DFT results

r2SCAN predicts that tetragonal NpFe4Al8 (I4/mmm, No. 139) has an average Bader volume of Np of 20.8 Å^3, an average Bader volume of Fe of 18.9 Å^3 and an average Bader volume of Al of 11.8 Å^3.
r2SCAN gives tetragonal RhPd15Cu4 (P4/mmm, No. 123) an average Bader volume of Rh of 14.7 Å^3, an average Bader volume of Pd of 15.1 Å^3 and an average Bader volume of Cu of 11.2 Å^3.
r²SCAN+rVV10 predicts that tetragonal BaSrTe4 (P4/nbm, No. 125) has an average Bader volume of Ba of 28.4 Å^3, an average Bader volume of Sr of 20.2 Å^3 and an average Bader volume of Te of 42.5 Å^3.
r2SCAN gives Ag4P2S7 (C2/c) an average Bader volume of Ag of 20.9 Å^3, an average Bader volume of P of 10.8 Å^3 and an average Bader volume of S of 24.6 Å^3.
r2SCAN gives tetragonal La2CoAgIn (P4/mmm, No. 123) an average Bader volume of La of 25.7 Å^3, an average Bader volume of Co of 17.3 Å^3, an average Bader volume of Ag of 36.5 Å^3 and an average Bader volume of In of 29.4 Å^3.
r2SCAN gives tetragonal YRe4Si2 (P42/mnm, No. 136) an average Bader volume of Y of 13.8 Å^3, an average Bader volume of Re of 17.8 Å^3 and an average Bader volume of Si of 13.4 Å^3.
r²SCAN+rVV10 gives triclinic C6H6CoNO3P (P-1, No. 2) an average Bader volume of N of 13.5 Å^3, an average Bader volume of H of 6.1 Å^3, an average Bader volume of Co of 11.2 Å^3, an average Bader volume of C of 10.2 Å^3, an average Bader volume of P of 3.4 Å^3 and an average Bader volume of O of 16.6 Å^3.
r2SCAN gives orthorhombic Nb2Co3Rh3 (Pmmm, No. 47) an average Bader volume of Nb of 12.2 Å^3, an average Bader volume of Co of 11.8 Å^3 and an average Bader volume of Rh of 16.0 Å^3.
r2SCAN predicts that monoclinic Ag2CdIn2 (C2/m, No. 12) has an average Bader volume of Ag of 20.3 Å^3, an average Bader volume of Cd of 21.0 Å^3 and an average Bader volume of In of 24.1 Å^3.
r2SCAN predicts that tetragonal Zr4InGe (P4/mcc, No. 124) has an average Bader volume of Zr of 19.9 Å^3, an average Bader volume of In of 26.2 Å^3 and an average Bader volume of Ge of 23.3 Å^3.
r2SCAN predicts that CrMnGaC (R3m) has an average Bader volume of Cr of 9.8 Å^3, an average Bader volume of Mn of 10.0 Å^3, an average Bader volume of Ga of 16.2 Å^3 and an average Bader volume of C of 9.6 Å^3.
r²SCAN+rVV10 predicts that monoclinic Na4PbGe2Se6 (C2, No. 5) has an average Bader volume of Na of 9.8 Å^3, an average Bader volume of Pb of 26.5 Å^3, an average Bader volume of Ge of 16.4 Å^3 and an average Bader volume of Se of 38.5 Å^3.
r2SCAN predicts that monoclinic Hf3Al7 (C2/m, No. 12) has an average Bader volume of Hf of 17.2 Å^3 and an average Bader volume of Al of 17.3 Å^3.
r2SCAN gives orthorhombic LiCa3Sb2H (Pnma, No. 62) an average Bader volume of Li of 3.6 Å^3, an average Bader volume of Ca of 15.3 Å^3, an average Bader volume of Sb of 53.1 Å^3 and an average Bader volume of H of 13.0 Å^3.
r²SCAN+rVV10 predicts that monoclinic Rb2HfBr4F2 (C2/m, No. 12) has an average Bader volume of Rb of 27.9 Å^3, an average Bader volume of Hf of 11.5 Å^3, an average Bader volume of Br of 37.0 Å^3 and an average Bader volume of F of 17.8 Å^3.
r²SCAN+U predicts that rhombohedral La2FeSnO6 (R-3, No. 148) has an average Bader volume of La of 18.2 Å^3, an average Bader volume of Fe of 9.1 Å^3, an average Bader volume of Sn of 9.4 Å^3 and an average Bader volume of O of 12.8 Å^3.
r2SCAN predicts that hexagonal RaHfSi3O9 (P-6c2, No. 188) has an average Bader volume of Ra of 30.3 Å^3, an average Bader volume of Hf of 9.8 Å^3, an average Bader volume of Si of 2.8 Å^3 and an average Bader volume of O of 16.8 Å^3.
r2SCAN gives delafossite PrCuO2 an average Bader volume of Pr of 18.2 Å^3, an average Bader volume of Cu of 21.8 Å^3 and an average Bader volume of O of 15.4 Å^3.
r²SCAN+U predicts that triclinic NiCoO3 (P-1, No. 2) has an average Bader volume of Ni of 8.3 Å^3, an average Bader volume of Co of 6.7 Å^3 and an average Bader volume of O of 10.2 Å^3.
r2SCAN predicts that monoclinic Gd2W4O15 (P21/c, No. 14) has an average Bader volume of Gd of 14.7 Å^3, an average Bader volume of W of 11.2 Å^3 and an average Bader volume of O of 17.3 Å^3.
r2SCAN predicts that NaCaGeO3(OH) (P21) has an average Bader volume of Na of 8.8 Å^3, an average Bader volume of Ca of 12.0 Å^3, an average Bader volume of Ge of 8.3 Å^3, an average Bader volume of O of 17.2 Å^3 and an average Bader volume of H of 1.3 Å^3.
r2SCAN gives tetragonal Zr3Pd12Ag (P4/mmm, No. 123) an average Bader volume of Zr of 12.4 Å^3, an average Bader volume of Pd of 16.8 Å^3 and an average Bader volume of Ag of 15.7 Å^3.
r2SCAN predicts that monoclinic NiCuGa (Cm, No. 8) has an average Bader volume of Ni of 12.0 Å^3, an average Bader volume of Cu of 11.5 Å^3 and an average Bader volume of Ga of 12.1 Å^3.
r2SCAN predicts that tetragonal Ag2PtIn (P4/mmm, No. 123) has an average Bader volume of Ag of 16.5 Å^3, an average Bader volume of Pt of 20.9 Å^3 and an average Bader volume of In of 15.8 Å^3.